ZnV2N (space group R-3m), on the lattice of Ti2ZnN by r2SCAN -> mean NN distance 2.230 Å, mean distance d_avg of the 3 nearest atoms from the V site 2.019 Å
Zr3Ti3Sn2P (space group P-62m), on the lattice of Zr3Ti3Ge2P by r2SCAN -> mean NN distance 2.613 Å, mean distance d_avg of the 9 nearest atoms from the Sn site 2.822 Å
MoNbSi2 (space group P3m1), on the lattice of NbMoAs2 by PBEsol -> mean NN distance 2.550 Å, mean distance d_avg of the 6 nearest atoms from the Si site 2.573 Å
Pb2Cd3MgO8 (space group R-3m), on the lattice of MgCd3Sn2O8 by r2SCAN -> mean NN distance 2.095 Å, mean distance d_avg of the 4 nearest atoms from the Pb site 2.060 Å
MnP-type PtGe (space group Pnma), +3% biaxial strain in the (001) plane, other dimensions held by r2SCAN -> mean NN distance 2.494 Å, min. Pt–1NN distance 2.494 Å, longest Pt bond length in the first coordination shell 3.061 Å
CoNiCuAl2 (space group P3m1), +1.5% shear strain between [0001] and [1-100] by r2SCAN -> mean NN distance 2.377 Å, min. Ni–1NN distance 2.319 Å, longest Ni bond length in the first coordination shell 2.626 Å
Ga2CS (space group P-4m2), on the lattice of Al2CS by r2SCAN -> mean NN distance 2.069 Å, mean distance d_avg of the 2 nearest atoms from the Ga site 1.978 Å
ZnTe, +2.25% shear strain between [001] and [110] by r2SCAN -> mean NN distance 2.638 Å, min. Te–1NN distance 2.638 Å, longest Te bond length in the first coordination shell 2.658 Å
TiRhPtAu (space group Pmmm), on the lattice of ZrRhPtAu by r2SCAN -> mean NN distance 2.794 Å, mean distance d_avg of the 12 nearest atoms from the Ti site 2.854 Å
Y2SbO2 (space group I4/mmm), on the lattice of Y2BiO2 by r2SCAN -> mean NN distance 2.494 Å, mean distance d_avg of the 20 nearest atoms from the Sb site 3.749 Å
Ba4Se3Te (space group Pmmm), on the lattice of Pb4Se3Te by r2SCAN -> mean NN distance 3.101 Å, mean distance d_avg of the 6 nearest atoms from the Ba site 3.137 Å
B19 TiPd (space group Pmma), +2.4% biaxial strain in the (100) plane, other dimensions held by r2SCAN -> mean NN distance 2.738 Å, min. Pd–1NN distance 2.738 Å, longest Pd bond length in the first coordination shell 2.967 Å
InMo3 (space group P4/mmm), on the lattice of Ta3In by r2SCAN -> mean NN distance 2.757 Å, mean distance between the Mo site and its first-shell neighbors 2.934 Å
BiZnTi (space group I4/mmm), +1.8% shear strain between [110] and [001] by r2SCAN -> mean NN distance 2.833 Å, min. Ti–1NN distance 2.770 Å, longest Ti bond length in the first coordination shell 3.011 Å
AgAuZnGeTe4 (space group I-4), on the lattice of AgAuCdGeTe4 by r2SCAN -> mean NN distance 2.715 Å, mean distance d_avg of the 4 nearest atoms from the Zn site 2.707 Å
Pd7Ti (space group I4/mmm), +2.4% biaxial strain in the (100) plane, other dimensions held by r2SCAN -> mean NN distance 2.750 Å, min. Ti–1NN distance 2.730 Å, longest Ti bond length in the first coordination shell 2.793 Å